Simulation summary

MS-B86bl predicts that the (11-20) surface of Ag3Cu (P-6m2) (8.4 Å film) has a density of states within about 0.2 eV of the Fermi level of 0.277 states/eV per atom. r²SCAN predicts that the (100) surface of IrIn5 (I4/mcm) (10.6 Å film) has a density of states within about 0.2 eV of the Fermi level of 0.465 states/eV per atom. optB86b-vdW gives the (10-10) surface of TiCu2 (P6/mmm) (14.5 Å film) a density of states within about 0.2 eV of the Fermi level of 0.832 states/eV per atom. HSE06 predicts that orthorhombic CaCu₂Ga₄Y (Amm2) has a density of states within about 0.2 eV of the Fermi level of 0.224 states/eV per atom.